DFT results

crystal, system, method, remark, "O 1s binding energy shift without final-state effects, relative to the O average in the defect-free film [eV]", defect-induced initial-state shift in the O 1s binding energy of the same atom [eV]
non-crystalline InGaZnO4 formed by cooling at 270 kelvin per picosecond, "O atom (bonded to 2 In and 1 Ga; 2.67 Å from the defect) at interstitial H (charge -1; as a hydroxyl; nearest metals Ga at 2.3 Å, Ga at 2.8 Å, In at 3.3 Å, In at 3.3 Å and In at 3.6 Å)", r²SCAN, "not checked against measurements; a learned potential made the glass; metals trap two of the electrons, and in HSE06 such forms are almost never as stable as charge +1; without the cell's charged background, about 0.2 eV higher per unit of positive charge; with the core hole its sign may differ", -0.39, -0.08